Computed values

orthorhombic Ba$_4$ZnAg$_2$Al [Pmm2, No. 25] (ordered, space group Pmm2, 0% unlike pairs) was studied in optPBE-vdW (remark: doubtful: it includes the strain energy of another functional's geometry), where its energy relative to the Pmm2 order with 50% unlike pairs equals -10.22 meV/atom.